Calculated properties

Compound	Case	Functional	H–Cl distance (bond formed in the reaction) [Å]	Mayer bond order (MBO) of the H–Cl bond created during the reaction
reactant adduct in the vapor-phase protolysis step RhCl₃ + HBr → RhBrCl₂ + HCl	singlet	ωB97X-D3(BJ)	2.61	0.03